DFT results

1. ordered Zr0.5Ti0.5B (Amm2, orthorhombic): r2SCAN meta-GGA bulk elastic modulus 188 GPa
2. Li5Sr2Pd5 (Pmmm): r2SCAN meta-GGA bulk elastic modulus 55 GPa
3. pyrochlore Lu2Ti2O7 (Fd-3m, cubic): r2SCAN meta-GGA bulk elastic modulus 211 GPa
4. PrRhI (P4/nmm, tetragonal): r2SCAN+D4 bulk elastic modulus 29 GPa
5. In2AlAs3 (I-4m2, tetragonal): r2SCAN meta-GGA bulk elastic modulus 63 GPa
6. Zr4GeTe5 (C2/m): r2SCAN+rVV10 bulk elastic modulus 57 GPa
7. Cu8Ge (I4/mmm, tetragonal): DFT (PBEsol) bulk elastic modulus 161 GPa
8. K2HfBr6 (P21/c, monoclinic): r2SCAN+rVV10 bulk elastic modulus 15 GPa
9. BaGa2GeS6 (P1, triclinic): r2SCAN meta-GGA bulk elastic modulus 33 GPa
10. GdCuW2O8 (P-1, triclinic): r2SCAN+U bulk elastic modulus 103 GPa
11. Rh (Fm-3m): r2SCAN meta-GGA bulk elastic modulus 283 GPa; vs expt.: bulk modulus 270.4 GPa (298 K, isothermal)
12. CrRh2Te4 (C2/m, monoclinic): r2SCAN meta-GGA bulk elastic modulus 64 GPa
13. Y6SbS4 (Cmcm, orthorhombic): r2SCAN meta-GGA bulk elastic modulus 85 GPa
14. ScNiZn (Cmcm, orthorhombic): r2SCAN+rVV10 bulk elastic modulus 119 GPa
15. LaPt2Zn4 (P42/mnm, tetragonal): r2SCAN meta-GGA bulk elastic modulus 113 GPa
16. MgMn6Sn6 (P6/mmm, hexagonal): r2SCAN meta-GGA bulk elastic modulus 63 GPa